{"formula": "Ba₂InTaO₆", "sg": "P4/mmm, no. 123", "xc": "GGA-PBE", "density ρ [g/cm^3]": 7.416, "mean nearest-neighbour distance [Å]": 2.204, "lattice parameter a [Å]": 4.170, "c [Å]": 8.582, "average nearest-neighbor distance at the 2-coordinate Ta site [Å]": 1.953}
{"formula": "BAl₃N₄", "sg": "Pm, no. 6", "xc": "GGA-PBE", "density ρ [g/cm^3]": 3.250, "mean nearest-neighbour distance [Å]": 1.741, "lattice parameter a [Å]": 4.808, "unit cell dimension b [Å]": 3.007, "c [Å]": 5.223, "β (conventional cell) [deg]": 90.38}
{"formula": "rock-salt KBr", "sg": "Fm-3m", "xc": "GGA-PBE", "density ρ [g/cm^3]": 2.624, "mean nearest-neighbour distance [Å]": 3.352, "lattice parameter a [Å]": 6.703, "average nearest-neighbor distance at the 6-coordinate Br site [Å]": 3.352, "lab value": "density = 2.75 g/cm³ (rocksalt), a = 6.586 Å"}
{"formula": "ZnO", "sg": "P4₂/mnm, no. 136", "xc": "PBE+D3(BJ)", "density ρ [g/cm^3]": 5.361, "mean nearest-neighbour distance [Å]": 1.951, "lattice parameter a [Å]": 5.547, "c [Å]": 3.277, "shortest Zn nearest-neighbor distance [Å]": 1.951, "lab value": "ZnO (zincite, P63mc): density = 5.68 g/cm³ (from specific gravity)"}
{"formula": "WC-type NbN", "sg": "P-6m2, no. 187", "xc": "GGA-PBE", "density ρ [g/cm^3]": 8.109, "mean nearest-neighbour distance [Å]": 2.236, "lattice parameter a [Å]": 2.961, "c [Å]": 2.883, "shortest Nb nearest-neighbor distance [Å]": 2.236, "lab value": "a = 2.95, c = 2.772 Å (WC type, N-deficient, NbN0.80-NbN0.90); NbN (δ, cubic, B1 (rock-salt), Fm-3m): density = 8.47 g/cm³ (calculated from X-ray lattice constants)"}
{"formula": "face-centered cubic Nb", "xc": "GGA-PBE", "density ρ [g/cm^3]": 8.255, "mean nearest-neighbour distance [Å]": 2.979, "lattice parameter a [Å]": 4.212, "average nearest-neighbor distance at the 12-coordinate Nb site [Å]": 2.979, "lab value": "Nb (bcc (A2), Im-3m): density = 8.578 g/cm³ (293 K)"}
{"formula": "InGa2P3", "sg": "P3m1", "xc": "GGA-PBEsol", "density ρ [g/cm^3]": 4.404, "mean nearest-neighbour distance [Å]": 2.380, "lattice parameter a [Å]": 3.946, "c [Å]": 9.708, "average nearest-neighbor distance at the 4-coordinate P site [Å]": 2.422}
{"formula": "A15 V₃Pt", "xc": "GGA-PBE", "density ρ [g/cm^3]": 10.38, "mean nearest-neighbour distance [Å]": 2.476, "lattice parameter a [Å]": 4.811, "average nearest-neighbor distance at the 12-coordinate Pt site [Å]": 2.689, "lab value": "a = 4.814 Å (A15)"}